{"compound": "fluorinated monoclinic HfO2(001), with 7.6 bridging F per nm²", "system": "F atom (in C4F5; bonded to C, and to Hf of the surface) of reacted hexafluorobutadiene (split into C4F5 (on Hf and O) and F (on Hf)), coverage 0.95 per nm²", "method": "r2SCAN ΔSCF on r2SCAN+rVV10 geometries", "remark": "its lab check passed, but had no case like this; one of several forms of this termination; the surface is metastable, as it has a lower form; other products may be lower", "EB(F 1s) (adsorbate-free surface E_vac = 0, calibrated to one experimental line) [eV]": 693.48}